Computed values

Task: estimate the PBEsol ΔSCF on r2SCAN geometries result for Cu on Ga's site next to Ga on As's site in zinc-blende GaAs (space group F-43m) (charge -2, atom: As with 1 Cu at 2.33 Å and 3 Ga at 2.43 to 2.45 Å, 2.3 Å from the defect) (remark: such values missed their lab check; one k-point can split like atoms by about 0.3 eV).
Answer: ΔBE(As 3d) vs. defect-free bulk -0.72 eV

Q: What does r2SCAN ΔSCF give for a hydrogen–oxygen defect pair (H_{i}–O_{As}) in zincblende aluminum arsenide (charge 0, atom: As with 4 Al at 2.47 to 2.50 Å, 3.8 Å from the defect) (remark: such values missed their lab check; one k-point can split like atoms by about 0.3 eV)?
A: The ΔBE(As 3d) vs. defect-free bulk is 0.12 eV, the initial-state term of ΔE_B(As 3d) (defective minus perfect crystal) is 0.15 eV and the final-state relaxation contribution to the As 3d BE shift from the perfect-lattice value is -0.03 eV.

Task: estimate the PBEsol ΔSCF on HSE06 geometries result for an As atom (bonded to 1 O at 2.00 Å, 1 Ga at 2.51 Å and 1 In at 2.70 Å; bonded to the added O; 1.1 Å into the In0.5Ga0.5As from the interface) at an As dangling bond (backed by one Al, one Ga and one In) with added OH (charge 0; 0.6 Å into the In0.5Ga0.5As from the interface) in a stack of Al2O3/In0.5Ga0.5As(001) stack (As-terminated substrate) (remark: atoms' shifts narrowly missed their lab check; one small model of the interface; the alloy is an ordered stand-in).
Answer: As 3d CLS vs. the mean BE in the defect-free In0.5Ga0.5As interior 0.84 eV, initial-state term of the As 3d XPS chemical shift, measured from the mean peak position within the In0.5Ga0.5As layer of the defect-free model 0.86 eV and core-hole relaxation part of the As 3d chemical shift with respect to the mean line inside the defect-free In0.5Ga0.5As -0.02 eV

Q: What does PBEsol ΔSCF on r2SCAN geometries give for a scandium-on-boron substitution (Sc_{B}) in c-boron arsenide (charge 0, atom: As with 4 B at 2.07 to 2.11 Å and 1 Sc at 3.10 Å, 3.1 Å from the defect) (remark: such values missed their lab check; one k-point can split like atoms by about 0.3 eV)?
A: The ΔBE(As 3d) vs. defect-free bulk is 0.25 eV.